Calculated properties

Q: What does PBEsol give for B2 PdAl?
A: The formation energy is -0.9 eV/atom.
Measurements on PdAl (phase not stated) find a formation enthalpy of -185 kJ/mol.